Simulation summary

## O-deficient site (V_O) with added S close to the a-HfO₂/a-In₂O₃ interface, z = 5.4 Å into amorphous HfO₂, with z = 0 at interface 1
HSE06 results
remark: one site in one model; a nearby site is lower; a lower state of another sort isn't counted; a lower structure may be missing; the defect moves or rebonds away from this site; includes a wider rearrangement of the stack; an unsure charge correction; its depth differs with its charge; not checked against measurements
passivation reaction energy (negative if exothermic) exchanging atoms with orthorhombic S₈, Fermi level at mid-gap of amorphous In₂O₃: -4.97 eV
passivation reaction energy (negative if exothermic) from H₂S, releasing H₂, Fermi level at mid-gap of amorphous In₂O₃: -4.54 eV